Computed values

* rhombohedral SrLaSbTe in R3m, No. 160, substitutional carbon on the antimony site: DD-RSH-CAM (remark: further charges may be stable) acceptor ionization energy (0/-) 0.23 eV, E_CBM - E(0/-) 0.69 eV
* monoclinic V₂Te₂O₉ in P2₁/c, No. 14, tellurium on the vanadium site, Wyckoff 4e, x = -0.0, y = 0.25, z = 0.04: r2SCAN with HSE06 band edges E(+/0) - E_VBM 2.35 eV, donor ionization energy (+/0) 0.89 eV
* Sc3In3ZrSe8 in R-3m, In on Sc's site: DFT-HSE06 acceptor ionization energy (0/-) 0.12 eV, E_CBM - E(0/-) 0.17 eV
* half-Heusler LaPdBi, lanthanum-site vacancy: DFT-HSE06 acceptor ionization energy (0/-) 0.00 eV, E_CBM - E(0/-) 0.48 eV, E(-/2-) - E_VBM 0.04 eV, E_CBM - E(-/2-) 0.44 eV, E(2-/3-) - E_VBM 0.08 eV, E_CBM - E(2-/3-) 0.40 eV
* orthorhombic Ba₄B₂ON₄ in Cmce, No. 64, nitrogen on the boron site: r2SCAN with HSE06 band edges (remark: further charges may be stable) E(2+/0) - E_VBM 1.79 eV, E_CBM - E(2+/0) 2.21 eV
* monoclinic Cu₂ZnSiTe₃S in Cm, No. 8, substitutional fluorine on the sulfur site: DFT-HSE06 E(+/-) - E_VBM 0.90 eV, E_CBM - E(+/-) 0.21 eV
* antifluorite Na₂Se, substitutional nitrogen on the selenium site: r2SCAN+rVV10 with HSE06 band edges E(3+/2+) - E_VBM 0.12 eV, E_CBM - E(3+/2+) 2.92 eV
* tetragonal Al₂SbAs in P4̄m2, No. 115, antimony on the aluminum site: DD-RSH-CAM E(2+/+) - E_VBM 0.62 eV, E_CBM - E(2+/+) 0.82 eV, E(+/0) - E_VBM 1.00 eV, donor ionization energy (+/0) 0.43 eV
* monoclinic Ga₂O₃, complex of substitutional hafnium on the gallium site and an oxygen-site vacancy: DFT-r2SCAN (remark: Hf_Ga–v_O(+3) is lower with its parts further apart) E(3+/+) - E_VBM 1.53 eV
* stannite Cu2CdSnS4 in I-42m, Sn on Cu's site: DFT-HSE06 (remark: further charges may be stable) E(3+/2+) - E_VBM 0.04 eV, E_CBM - E(3+/2+) 1.16 eV, E(2+/+) - E_VBM 0.11 eV, E_CBM - E(2+/+) 1.10 eV, E(+/0) - E_VBM 1.20 eV, donor ionization energy (+/0) 0.01 eV
* baddeleyite-type HfO₂, complex of substitutional barium on the hafnium site and substitutional carbon on the oxygen site: DFT-r2SCAN (remark: the host may rearrange around Ba_Hf–C_O(+4); Ba_Hf–C_O(+4) may not be converged) E(4+/2+) - E_VBM 1.55 eV
* cubic Ba₄O₃ in P4̄3m, No. 215, substitutional chlorine on the oxygen site: DFT-HSE06 E(+/0) - E_VBM 0.10 eV, donor ionization energy (+/0) 0.35 eV, acceptor ionization energy (0/-) 0.34 eV, E_CBM - E(0/-) 0.11 eV
* monoclinic Cu₂Ga₂Te₃S in C2, No. 5, substitutional vanadium on the copper site: DD-RSH-CAM E(+/0) - E_VBM 1.72 eV, donor ionization energy (+/0) 0.09 eV
* cubic In₄As₃P in P4̄3m, No. 215, substitutional nickel on the indium site: r2SCAN+rVV10 with HSE06 band edges (remark: further charges may be stable) acceptor ionization energy (0/-) 0.34 eV, E_CBM - E(0/-) 0.31 eV
* triclinic CaBi₆V₄O₂₀ in P1̄, No. 2, calcium on the bismuth site, crystallographic site 2i, (x, y, z) = (0.42, 0.79, 0.07): r2SCAN with HSE06 band edges (remark: further charges may be stable) E(+/-) - E_VBM 0.27 eV
* chalcopyrite MgSiP₂, silicon self-interstitial: r2SCAN with HSE06 band edges (remark: further charges may be stable) E(4+/2+) - E_VBM 0.43 eV, E_CBM - E(4+/2+) 1.57 eV
* Ca2BiVO6 in Cmc21, Bi on Ca's site: DD-RSH-CAM E(+/0) - E_VBM 2.91 eV, donor ionization energy (+/0) 2.56 eV, acceptor ionization energy (0/-) 5.33 eV, E_CBM - E(0/-) 0.15 eV
* beta-Si3N4 in P63/m, Gd on Si's site: DFT-HSE06 (remark: 4f levels left out) acceptor ionization energy (0/-) 0.90 eV, E_CBM - E(0/-) 4.87 eV
* alpha-Mg₂GeO₄, germanium-site vacancy: DFT-HSE06 (remark: further charges may be stable) E(+/0) - E_VBM 2.16 eV, donor ionization energy (+/0) 3.31 eV, E(0/2-) - E_VBM 3.23 eV, E_CBM - E(0/2-) 2.24 eV
* β-AgBiSe₂, selenium on the bismuth site: DFT-HSE06 (remark: further charges may be stable) E(+/-) - E_VBM 0.21 eV, E_CBM - E(+/-) 0.51 eV
* brannerite-type ZnV₂O₆ in C2/m, No. 12, substitutional molybdenum on the vanadium site: DD-RSH-CAM (remark: further charges may be stable) E(+/0) - E_VBM 3.09 eV
* a-La₂₀Al₂₀O₆₀, gold in an interstitial position, mean across sites: DFT-HSE06 (remark: this method failed its lab check; a learned potential made the glass) E(2+/+) - E_VBM 0.79 eV, E_CBM - E(2+/+) 4.48 eV, E(+/0) - E_VBM 3.50 eV, donor ionization energy (+/0) 1.77 eV, acceptor ionization energy (0/-) 2.61 eV, E_CBM - E(0/-) 2.65 eV
* trigonal TlPt₂Se₃ in P3̄m1, No. 164, substitutional iodine on the selenium site: DFT-HSE06 E(+/0) - E_VBM 0.70 eV, donor ionization energy (+/0) 0.29 eV
* LiAsSe2 in Cc, interstitial H: DD-RSH-CAM E(+/-) - E_VBM 1.09 eV, E_CBM - E(+/-) 0.31 eV
* triclinic Bi₃TaO₇ in P1̄, No. 2, tantalum self-interstitial: r2SCAN with HSE06 band edges (remark: further charges may be stable) E(5+/3+) - E_VBM 2.28 eV, E_CBM - E(5+/3+) 1.44 eV, E(3+/+) - E_VBM 2.66 eV, E_CBM - E(3+/+) 1.07 eV
* 4H-SiC, substitutional iron on the carbon site, crystallographic site 2a located at 0, 0, 0.19: DFT-HSE06 (remark: further charges may be stable) E(2+/+) - E_VBM 1.16 eV, E_CBM - E(2+/+) 1.98 eV
* SiB3 in Imma, B vacancy, site 8h at 0 0.07 0.73: DFT-HSE06 E(2+/+) - E_VBM 0.25 eV, E_CBM - E(2+/+) 1.93 eV, E(+/-) - E_VBM 0.27 eV, E_CBM - E(+/-) 1.91 eV
* monoclinic La₂ScAlO₆ in P2₁/c, No. 14, aluminum on the scandium site: r2SCAN with HSE06 band edges E(2+/+) - E_VBM 0.42 eV
* orthorhombic MgB₂C₂ in Cmce, No. 64, substitutional vanadium on the magnesium site, Wyckoff 8d, x = 0.15, y = 0, z = 0: DFT-HSE06 E(+/0) - E_VBM 0.22 eV, donor ionization energy (+/0) 1.67 eV, acceptor ionization energy (0/-) 1.87 eV, E_CBM - E(0/-) 0.02 eV
* orthorhombic Ba₃CaSi₂ in Ibam, No. 72, silicon-site vacancy: DD-RSH-CAM (remark: further charges may be stable) E(2+/+) - E_VBM 0.16 eV, E_CBM - E(2+/+) 0.07 eV
* cubic Ga₇AlAs₈ in F4̄3m, No. 216, substitutional manganese on the gallium site, crystallographic site 4a located at 0, 0, 0: r2SCAN with HSE06 band edges (remark: further charges may be stable) acceptor ionization energy (0/-) 0.29 eV, E_CBM - E(0/-) 1.17 eV
* orthorhombic Au₂(SeO₃)₂(SeO₄) in Cmc2₁, No. 36, oxygen-site vacancy, crystallographic site 4a located at 0, 0.29, 0.81: DFT-HSE06 (remark: further charges may be stable) E(2+/0) - E_VBM 0.64 eV, E_CBM - E(2+/0) 2.03 eV